Calculated properties

## hydroxylated wurtzite ZnO(0001), with 5.6 bridging OH per nm², surface Zn atom (bonded to 3 O, and to O of the adsorbate; 1.2 Å below the adsorbate-free surface's top heavy atom) beside the adsorbed product of the step O-Sn(NMe2)3* + H2O → O-Sn(NMe2)2(OH)* + HNMe2 (earlier: Sn(NMe2)4 binds at O-H and loses NMe2 as HNMe2), coverage 0.92 per nm²
PBEsol ΔSCF on r²SCAN+rVV10 geometries results
remark: its lab check passed, but had no case like this; the slab has an unscreened polarization field; the slab's own field lowers the top's lines by roughly 0.2 eV against the substrate's; its calibration, in a metal, may not carry over; the product may have lower forms
Zn 2p3/2 BE (vs. E_vac of the adsorbate-free surface, one-point calibration to experiment): 1024.10 eV